Computed values

[GW (G₀W₀@LDA)] cubic InP (F-43m): computed minimum direct band gap = 1.004 eV; vs expt.: band gap = 1.35 eV (cubic (-43m))
[GW (G₀W₀@PBE)] ZnSr2N2 (I4/mmm), +2% isotropic strain within the (001) plane: computed minimum direct band gap = 1.750 eV
[DFT (LDA)] PtMoSe3Te, sheet: computed minimum direct band gap = 0.254 eV
[DFT-PBE] Cs3SbAsI9 (P3m1): computed minimum direct band gap = 1.585 eV